{"formula": "a 3-atom Pt cluster on monolayer MoSe2", "case": "lowest form found, unreacted with the surface", "xc": "GGA-PBEsol", "remark": "the same calculation in r2SCAN+rVV10 missed its lab check; the program warned about an electronic state", "binding energy per atom against free atoms (positive if bound) [eV]": 3.92}
{"formula": "Ge-Ge bond oxidation by aqueous H2SO5 in wet etching of germanium (modeled as a GeH(GeH3)(OH)-GeH3 cluster)", "case": "3 further explicit waters, etchant at 1 mol/L, its parts already together, multistep oxidation", "xc": "LC-ωPBE-D3(BJ)/SMD//B3LYP-D4", "remark": "this method missed its lab check; no saddle was found, so a constrained structure stands in for it", "Gibbs energy of the first transition state relative to the separated reactants (Ge-O forms, 25 °C) [kJ/mol]": 22.6}
{"formula": "gas-phase protolysis Pt(MeCp)(CH3)3 + CH3CH2OH → Pt(CH3CH2O)(MeCp)(CH3)2 + CH4", "xc": "ωB97X-D3(BJ)", "reaction entropy at 298 K and 1 bar [J/(mol K)]": -42.4, "zero-point contribution to the reaction enthalpy [kJ/mol]": -3.3}
{"formula": "gas-phase abstraction Cu(P(CH3)3)(acac) + CH3 → Cu(P(CH2)(CH3)2)(acac) + CH4", "case": "acac: acetylacetonate", "xc": "ωB97X-D3(BJ)", "activation entropy at 298 K and 1 bar (from separated reactants, doublet path) [J/(mol K)]": -143.9, "zero-point contribution to the activation enthalpy (from separated reactants, doublet path) [kJ/mol]": -2.3}
{"formula": "Si vacancy with added 4 H near the interface of SiO2 on the polar faces of 4H-SiC", "case": "0.7 Å into the 4H-SiC from interface 1, the Si face, (0001), of 4H-SiC against SiO2", "xc": "HISS", "remark": "one site in one model; the defect moves or rebonds away from this site; includes a wider rearrangement of the stack; a broken-symmetry spin state; its depth differs with its charge; not checked against measurements", "binding energy (positive if bound) relative to 4 free H atoms (charge +2 before and after) [eV]": 10.11}
{"formula": "the gas-phase protolysis TiFI3 + HF → TiF2I2 + HI", "xc": "PW6B95-D3(BJ)//ωB97X-D3(BJ)", "remark": "the same calculation in ωB97M-V missed its lab check on transition metals' reaction enthalpies", "reaction enthalpy at 298 K [kJ/mol]": -27.9}
{"formula": "amorphous In-Zn oxide (In:Zn = 5:1)", "case": "O atom (bonded to 3 In and 1 Zn; 2.59 Å from the defect) at interstitial H (charge +1; as a hydroxyl; nearest metals In at 2.5 Å, In at 2.6 Å, In at 2.7 Å, In at 2.8 Å and In at 3.2 Å)", "xc": "r2SCAN meta-GGA", "remark": "such values missed their lab check; a learned potential made the glass", "quadrupole coupling C_Q of ¹⁷O [MHz]": -2.10, "field-gradient asymmetry η": 0.75}
{"formula": "SiO2 on Si0.5Ge0.5(001) strained to Si", "case": "Si atom (bonded to 3 O at 1.62 to 1.66 Å and 1 Si at 2.47 Å; 1.3 Å from the defect's centre; 5.6 Å into the amorphous SiO2 from the interface) at an O vacancy (charge 0; 5.6 Å into the amorphous SiO2 from the interface) in a stack", "xc": "PBEsol ΔSCF on HSE06 geometries", "remark": "atoms' shifts narrowly missed their lab check; one small model of the interface; the alloy is an ordered stand-in; a final state kept from drawing electrons into an empty level; the frozen core made Si's shifts 12% too large in test molecules", "core-level Si 2p binding-energy shift (relative to the same atom without the defect) [eV]": -0.52, "initial-state part of the Si 2p shift (relative to the same atom without the defect) [eV]": -0.04, "final-state (screening) part of the Si 2p shift (relative to the same atom without the defect) [eV]": -0.48}
{"formula": "amorphous In-Zn mixed oxide with a molar In-to-Zn ratio of 1:1", "case": "Zn atom (bonded to 4 O; 3.26 Å from the defect) at an O vacancy holding two H (charge 0; as two H on metals; the missing O was bonded to 3 In; nearest metals In at 1.9 Å, In at 2.3 Å, In at 2.4 Å, Zn at 3.2 Å and Zn at 3.3 Å)", "xc": "r2SCAN meta-GGA", "remark": "such values missed their lab check; a learned potential made the glass; includes a lasting rearrangement of the glass", "quadrupole coupling C_Q of ⁶⁷Zn [MHz]": 21.3, "field-gradient asymmetry η": 0.76}
{"formula": "neutral complex [Fe(C6H6O7)(H2O)3] in water", "case": "octahedral, quintet, ligand bound by 1 alcohol OH and 2 carboxyl O, protonated at carboxyl O and coordinated alcohol O; ligand, in any protonation state: citrate", "xc": "B3LYP-D4/C-PCM with no outer waters", "O-H bond length of the most positive H [Å]": 0.971, "zero-point energy [kJ/mol]": 531.1, "coordination number of Fe": 6}
{"formula": "vapor-phase conversion of SnCl2 and SiCl3 into SnCl and SiCl4 by an abstraction mechanism", "xc": "ωB97X-D3(BJ)", "Hirshfeld charge on the Sn in the first product [e]": 0.26, "Si-Cl distance (new bond in the second product) [Å]": 2.02, "Si-Cl Mayer bond order (new bond in the second product)": 1.25, "Hirshfeld charge on the Si in the second product [e]": 0.34}
{"formula": "pristine (111) facet of Ag", "case": "ordered monolayer of the phosphonic acid C11H25O4P (R-PO(OH)2 → RPO3H* + ½ H2, R = 11-hydroxyundecyl), 3.97 molecules per nm², 2 per cell", "xc": "rev-vdW-DF2", "remark": "this kind of calculation missed its lab check; such changes were mostly too negative", "change in work function on coating [eV]": 0.14}
{"formula": "H_O in a-InSiO (In:Si = 14:1)", "xc": "HSE06 (relaxed in HSE06)", "remark": "a learned potential made the glass; not checked against measurements; the RPA puts such levels lower in energy; some of its traps are shallow in r2SCAN, and may ionise in a larger cell; leaves out sites that trap nothing; at some sites another trap is over 1 eV lower", "standard deviation over sites of the transition level (+1/-1) [eV]": 0.39, "standard deviation over sites of the transition level (+1/-1, after any downhill hop at each charge) [eV]": 0.44}
{"formula": "SiH2Cl2 adsorbed on Ni-terminated δ-Ni2Si(100) (axes b < a < c) precovered with 22.9 Ni per nm²", "case": "1.05 nm² cell", "xc": "rev-vdW-DF2", "remark": "this method missed its lab check on clean surfaces; an adsorbed state may be short-lived; it may split as it lands", "adsorption energy (negative if bound) [eV]": -0.97}
{"formula": "Mg_2 cluster adsorbed on the α-cristobalite SiO2(101) surface at a coverage of 4.9 single silanols/nm²", "case": "lowest form found, unreacted with the surface", "xc": "r2SCAN+rVV10", "remark": "this method missed its lab check", "binding energy per atom against isolated adatoms (positive if bound) [eV]": 0.10, "energy to detach one atom as an isolated adatom [eV]": 0.20, "energy per atom relative to the bulk metal [eV]": 1.52, "binding energy per atom against free atoms (positive if bound) [eV]": 0.29}
{"formula": "amorphous In-Ga-Zn oxide (In:Ga:Zn = 3:1:1)", "case": "In atom (bonded to 5 O at 2.07 to 2.18 Å), defect-free, quenched sample 5", "xc": "r2SCAN meta-GGA", "remark": "such values missed their lab check, which had only other elements; a learned potential made the glass", "quadrupole coupling C_Q of ¹¹⁵In [MHz]": 247, "field-gradient asymmetry η": 0.56}
{"formula": "reaction MoH2Cp2* → MoH2(cyclo[CCHCHCHCH])(Cp)* + H* on Mo(321) precovered with 1.8 (Cp) per nm²", "case": "1.67 nm² cell", "xc": "harmonic transition-state theory on RPBE//rev-vdW-DF2", "remark": "any barrier to entering the layer is left out; may be too fast, as any rise to the separated fragments isn't counted", "log10 of the reaction probability per collision from the gas (300 °C, if the layer doesn't block it)": -8.2}
{"formula": "zinc-blende InP", "sg": "F-43m", "case": "N on P's site next to O on P's site, charge -1, C1 but nearly Cs symmetry, atom: the defect's N, with 4 In as neighbours", "xc": "r2SCAN meta-GGA", "on-site force constant (stiffest axis, with all other atoms held) [eV/Å²]": 11.4, "on-site force constant (middle axis, with all other atoms held) [eV/Å²]": 10.5, "on-site force constant (softest axis, with all other atoms held) [eV/Å²]": 6.18}
{"formula": "TiBr* dissociation to Ti* + Br* on Al-terminated Al3Ti(110) at a preadsorbed Al(CH3) density of 5.7 nm⁻²", "case": "1.4 nm² cell", "xc": "harmonic transition-state theory on r2SCAN+rVV10//rev-vdW-DF2", "remark": "the same calculation in rev-vdW-DF2 missed its lab check on clean surfaces' barriers; the layer rearranges into a lower form than its reference; an adsorbed state may be short-lived; the layer has a lower arrangement that the search missed; the barrier may be too high, as the path starts above the reactants' lowest state; the saddle has no imaginary mode on a rigid slab; counts from the reactant's rearranged layer; the top may be too high, as its layer is in a higher form than the reactant's; the search may have missed a lower arrangement of the layer", "log10 of the backward rate constant in s⁻¹ (300 °C, per site at unit coverages)": 2.9}
{"formula": "the reaction CH3N(C)CH(O)CHN(C)CH3* → CH3N(C)CHCHO* + CH3NC* on Co(0001)", "xc": "RPBE//rev-vdW-DF2", "activation barrier from the adsorbed reactant [eV]": 0.16}
{"formula": "regular Si atom (as a self-trapping site) near the interface of HfO2/SiO2 on Si(001)", "case": "2.4 Å into the amorphous SiO2 from interface 1, the upper (001) face of Si against SiO2, at a site bonded to 4 O", "xc": "TASK", "remark": "one site in one model; shallow levels aren't counted", "stable charge across the gap of Si [e]": 0.00}
{"formula": "bare m-HfO2(-111) surface", "case": "Cl atom (bonded to 2 Hf of the surface) of the adsorbed product of the step SiCl4 → SiCl3* + Cl*, coverage 0.76 per nm²", "xc": "r2SCAN ΔSCF on r2SCAN+rVV10 geometries", "remark": "its lab check passed, but had no case like this; the product may have lower forms", "core-level Cl 2p3/2 binding energy (from the vacuum level of the adsorbate-free surface, calibrated to one measured line) [eV]": 203.41}
{"formula": "H2* + I* → HI* + H* on Ti5Si3 (0001), mixed Si–Ti terminated surface", "xc": "rev-vdW-DF2", "remark": "the program warned about an electronic state; the barrier may be too low, as DFT didn't follow the whole path", "H-H distance in the transition state (breaking bond) [Å]": 1.93, "H-I distance in the transition state (forming bond) [Å]": 1.78, "magnitude of the transition state's imaginary frequency (rigid slab) [cm-1]": 54, "net Bader charge on the adsorbate in the transition state [e]": -0.79, "zero-point correction to the forward barrier [eV]": -0.11}
{"formula": "single Cl atom adsorbed on a free-standing 2H-WS2 monolayer at +4% biaxial strain", "xc": "HSE06 hybrid DFT", "remark": "a charge is only barely stable; such values missed their lab check", "transition level above valence band (+1/0) [eV]": 0.11, "transition level below conduction band (+1/0) [eV]": 1.26, "transition level relative to the vacuum level (+1/0) [eV]": -5.77}
{"formula": "GaN (wurtzite), Be content 25% and Zr content 25% of cation sites", "case": "stress-free, one quasi-random Ga24Be12Zr12N48 cell, lowest unconstrained path found for polarization reversal in 48 formula units", "xc": "r2SCAN+rVV10", "remark": "not checked against measurements", "switching barrier [meV per formula unit]": 63.9}
{"formula": "gaseous MnMe(CO)2", "case": "name: dicarbonyl(methyl)manganese", "xc": "G0W0@ωB97X-D3(BJ)//ωB97X-D3(BJ)", "remark": "not checked against measurements", "binding energy of occupied level 13 (counted from the highest, with levels of like energy grouped) [eV]": 16.1, "binding energy of occupied level 14 (counted from the highest, with levels of like energy grouped) [eV]": 16.4, "binding energy of occupied level 15 (counted from the highest, with levels of like energy grouped) [eV]": 19.4, "binding energy of occupied level 16 (counted from the highest, with levels of like energy grouped) [eV]": 20.7, "binding energy of occupied level 17 (counted from the highest, with levels of like energy grouped) [eV]": 35.2}
{"formula": "amorphous In-Zn mixed oxide with a molar In-to-Zn ratio of 1:3", "case": "O atom (of a hydroxyl; neighbours Zn at 1.97 Å (which has 4 O), Zn at 2.00 Å (4 O), Zn at 2.05 Å (4 O); H at 1.017 Å; 1.02 Å from the defect) at two interstitial H from a split H2 (charge 0; as one H on metal and a hydroxyl; the metals nearest to either H are Zn at 1.6 Å, Zn at 2.3 Å, Zn at 2.4 Å, Zn at 2.4 Å and Zn at 2.6 Å)", "xc": "r2SCAN meta-GGA", "remark": "not checked against measurements; a learned potential made the glass; with the core hole its sign may differ", "initial-state O 1s binding-energy shift (relative to its element's mean in the defect-free film) [eV]": 1.58, "initial-state O 1s binding-energy shift (relative to the same atom without the defect) [eV]": 1.70}
{"formula": "SiICH3 adsorbed on the (010) surface of ScSi with mixed Sc/Si termination (lattice parameters c < a < b)", "xc": "optB88-vdW//rev-vdW-DF2", "remark": "the same calculation in rev-vdW-DF2 missed its lab check; some starts fell apart, so it may be short-lived", "formation energy (against CH4(g), SiH4(g), HI(g) and H2(g)) [eV]": -0.29}
{"formula": "lone Ga adatom on an octahedrally coordinated (1T) ZrS2 monolayer", "xc": "transition-state theory on rev-vdW-DF2 with r2SCAN+rVV10's prefactor", "remark": "the same calculation in r2SCAN+rVV10 missed its lab check on barriers; only a scale, as the barrier is under 3 kT", "rate per path of hopping in the easiest direction (250 °C) [s⁻¹]": 1e+11, "rate per path of hopping in the easiest direction (400 °C) [s⁻¹]": 1.9e+11}
{"formula": "HfO2 on GaN(0001)", "case": "O atom (bonded to 1 Ga at 1.97 Å and 2 Hf at 2.05 to 2.11 Å; 2.3 Å from the defect's centre; 1.0 Å into the amorphous HfO2 from the interface at the Ga face (0001) of GaN) at an O vacancy (charge +2; 2.5 Å into the amorphous HfO2 from the interface at the Ga face (0001) of GaN) in a stack", "xc": "HSE06 ΔSCF", "remark": "atoms' shifts narrowly missed their lab check; one small model of the interface", "core-level O 1s binding-energy shift (relative to the mean line inside the amorphous HfO2 without the defect) [eV]": 0.85}
{"formula": "reaction SiHCl3* → SiCl3* + H* on Si-terminated tetragonal MoSi2(112) precovered with 8.1 CO per nm²", "case": "1.24 nm² cell", "xc": "harmonic transition-state theory on optB88-vdW//rev-vdW-DF2", "remark": "the same calculation in rev-vdW-DF2 missed its lab check on clean surfaces' barriers; the surface itself rearranges; the layer rearranges into a lower form than its reference; an adsorbed state may be short-lived; the layer has a lower arrangement that the search missed; counts from the reactant's rearranged layer; the top may be too high, as its layer is in a higher form than the reactant's; may include a further rebuilding of the surface; only an estimate, as no saddle converged; may be too fast, as any rise to the separated fragments isn't counted", "log10 of the forward rate constant in s⁻¹ (200 °C)": 4.6, "log10 of the forward rate constant in s⁻¹ (300 °C)": 5.8, "log10 of the forward rate constant in s⁻¹ (400 °C)": 6.7}
{"formula": "Sr- and Ta-codoped o-Hf0.5Zr0.5O2 (Pca2₁), Sr at 3.12% and Ta at 6.25% of the cation sublattice", "case": "stress-free, one quasi-random Zr15Hf14Ta2SrO64 cell", "xc": "DFT-LDA", "remark": "not checked against measurements", "lattice constant a [Å]": 5.206, "lattice constant b [Å]": 5.004, "lattice constant c [Å]": 5.023}